With r2SCAN+rVV10, we obtain for amorphous Al70Mg24Y6 oxide (remark: a learned potential made the glass) a Cahill-Watson-Pohl minimum thermal conductivity at T = 300 K of 1.4 W m⁻¹ K⁻¹, a high-T Cahill-Watson-Pohl minimum thermal conductivity of 1.8 W m⁻¹ K⁻¹, a vL of 7.44 km/s and a transverse speed of sound of 4.20 km/s. Calculations on 74.2SiO2-25.8Al2O3 glass (mol%) with r2SCAN+rVV10 (remark: a learned potential made the glass) yield a Cahill-Watson-Pohl minimum thermal conductivity at T = 300 K of 1.1 W m⁻¹ K⁻¹, a high-T Cahill-Watson-Pohl minimum thermal conductivity of 1.3 W m⁻¹ K⁻¹, a vL of 6.04 km/s and a transverse speed of sound of 3.59 km/s. With r2SCAN+rVV10, we obtain for 32.5Al2O3-37.1SiO2-30.5HfO2 glass (mol%) (remark: a learned potential made the glass) a Cahill-Watson-Pohl minimum thermal conductivity at T = 300 K of 1.1 W m⁻¹ K⁻¹, a high-T Cahill-Watson-Pohl minimum thermal conductivity of 1.3 W m⁻¹ K⁻¹, a vL of 5.83 km/s and a transverse speed of sound of 3.28 km/s. With r2SCAN+rVV10, we obtain for 75.3SiO2-12.4ZrO2-9.3TiO2-3.1B2O3 glass (mol%) (remark: a learned potential made the glass) a Cahill-Watson-Pohl minimum thermal conductivity at T = 300 K of 0.95 W m⁻¹ K⁻¹, a high-T Cahill-Watson-Pohl minimum thermal conductivity of 1.1 W m⁻¹ K⁻¹, a vL of 5.21 km/s and a transverse speed of sound of 3.08 km/s. Calculations on La0.95Sc0.05O1.11N0.26 glass with r2SCAN+rVV10 (remark: a learned potential made the glass) yield a Cahill-Watson-Pohl minimum thermal conductivity at T = 300 K of 0.64 W m⁻¹ K⁻¹, a high-T Cahill-Watson-Pohl minimum thermal conductivity of 0.69 W m⁻¹ K⁻¹, a vL of 4.25 km/s and a transverse speed of sound of 2.14 km/s. Calculations on 25.8Ga2O3-47.8SnO2-26.4ZnO glass (mol%) with r2SCAN+rVV10 (remark: a learned potential made the glass) yield a Cahill-Watson-Pohl minimum thermal conductivity at T = 300 K of 1.0 W m⁻¹ K⁻¹, a high-T Cahill-Watson-Pohl minimum thermal conductivity of 1.1 W m⁻¹ K⁻¹, a vL of 5.35 km/s and a transverse speed of sound of 2.77 km/s. With r2SCAN+rVV10, we obtain for Si35N33H21C11 glass (ρ = 2.278 g/cm³) (remark: a learned potential made the glass) a Cahill-Watson-Pohl minimum thermal conductivity at T = 300 K of 1.5 W m⁻¹ K⁻¹, a high-T Cahill-Watson-Pohl minimum thermal conductivity of 2.0 W m⁻¹ K⁻¹, a vL of 8.23 km/s and a transverse speed of sound of 4.98 km/s. Calculations on 29.3Al2O3-44TiO2-22.7SiO2-4La2O3 glass (mol%) with r2SCAN+rVV10 (remark: a learned potential made the glass) yield a Cahill-Watson-Pohl minimum thermal conductivity at T = 300 K of 1.2 W m⁻¹ K⁻¹, a high-T Cahill-Watson-Pohl minimum thermal conductivity of 1.5 W m⁻¹ K⁻¹, a vL of 6.44 km/s and a transverse speed of sound of 3.57 km/s. Calculations on 29Al2O3-23.7La2O3-36.6HfO2-10.7ZrO2 glass (mol%) with r2SCAN+rVV10 (remark: a learned potential made the glass) yield a Cahill-Watson-Pohl minimum thermal conductivity at T = 300 K of 0.95 W m⁻¹ K⁻¹, a high-T Cahill-Watson-Pohl minimum thermal conductivity of 1.1 W m⁻¹ K⁻¹, a vL of 5.15 km/s and a transverse speed of sound of 2.75 km/s. With r2SCAN+rVV10, we obtain for 52HfO2-31ZrO2-17SiO2 glass (mol%) (remark: a learned potential made the glass) a Cahill-Watson-Pohl minimum thermal conductivity at T = 300 K of 0.94 W m⁻¹ K⁻¹, a high-T Cahill-Watson-Pohl minimum thermal conductivity of 1.0 W m⁻¹ K⁻¹, a vL of 4.97 km/s and a transverse speed of sound of 2.61 km/s. With r2SCAN+rVV10, we obtain for amorphous Zn44In30Ga26 oxide (remark: a learned potential made the glass) a Cahill-Watson-Pohl minimum thermal conductivity at T = 300 K of 0.95 W m⁻¹ K⁻¹, a high-T Cahill-Watson-Pohl minimum thermal conductivity of 1.1 W m⁻¹ K⁻¹, a vL of 5.08 km/s and a transverse speed of sound of 2.56 km/s. Calculations on amorphous Al41La30Y21Hf8 oxide with r2SCAN+rVV10 (remark: a learned potential made the glass) yield a Cahill-Watson-Pohl minimum thermal conductivity at T = 300 K of 0.94 W m⁻¹ K⁻¹, a high-T Cahill-Watson-Pohl minimum thermal conductivity of 1.1 W m⁻¹ K⁻¹, a vL of 5.32 km/s and a transverse speed of sound of 2.79 km/s. Calculations on Si64C26N10 glass (ρ = 2.417 g/cm³) with r2SCAN+rVV10 (remark: a learned potential made the glass) yield a Cahill-Watson-Pohl minimum thermal conductivity at T = 300 K of 1.3 W m⁻¹ K⁻¹, a high-T Cahill-Watson-Pohl minimum thermal conductivity of 1.7 W m⁻¹ K⁻¹, a vL of 8.24 km/s and a transverse speed of sound of 5.17 km/s. With r2SCAN+rVV10, we obtain for As14Se86 glass (remark: a learned potential made the glass; its conductivities tend to be high) a Cahill-Watson-Pohl minimum thermal conductivity at T = 300 K of 0.22 W m⁻¹ K⁻¹, a high-T Cahill-Watson-Pohl minimum thermal conductivity of 0.22 W m⁻¹ K⁻¹, a vL of 1.93 km/s and a transverse speed of sound of 1.01 km/s. Calculations on 13TiO2-87TeO2 glass (mol%) with r2SCAN+rVV10 (remark: a learned potential made the glass) yield a Cahill-Watson-Pohl minimum thermal conductivity at T = 300 K of 0.61 W m⁻¹ K⁻¹, a high-T Cahill-Watson-Pohl minimum thermal conductivity of 0.64 W m⁻¹ K⁻¹, a vL of 3.31 km/s and a transverse speed of sound of 1.87 km/s. Calculations on amorphous Zr50Ti40Ba10 oxide with r2SCAN+rVV10 (remark: a learned potential made the glass) yield a Cahill-Watson-Pohl minimum thermal conductivity at T = 300 K of 1.0 W m⁻¹ K⁻¹, a high-T Cahill-Watson-Pohl minimum thermal conductivity of 1.2 W m⁻¹ K⁻¹, a vL of 5.52 km/s and a transverse speed of sound of 2.95 km/s.